{"formula": "a-In-Ga-O (cation ratio In:Ga = 1:1)", "case": "Ga atom (neighbours O at 1.82, 1.83, 1.88 and 1.90 Å; nearest metal Ga at 2.84 Å; 2.56 Å from the defect) at interstitial H (charge +1; as a hydroxyl; nearest metals Ga at 2.4 Å, Ga at 2.5 Å, Ga at 2.5 Å, Ga at 2.6 Å and In at 3.2 Å)", "xc": "HSE06 on r2SCAN geometries", "remark": "such values missed their lab check; a learned potential made the glass", "C_Q(⁷¹Ga) [MHz]": 19.1, "electric field gradient asymmetry parameter": 0.45}
{"formula": "bare monoclinic HfO2(001)", "case": "F atom (bonded to B, and to Hf of the surface; F-B 1.45 Å, F-surface Hf 2.29 Å) of intact adsorbed BF3, coverage 0.95 per nm²", "xc": "r2SCAN+rVV10", "remark": "the surface is metastable, as it has a lower form; partly dissociated, with a bond stretched by over 18%; at best metastable, as a reacted form is lower; a bond of the surface opens", "height relative to the topmost heavy atom of the surface before adsorption [Å]": 0.7}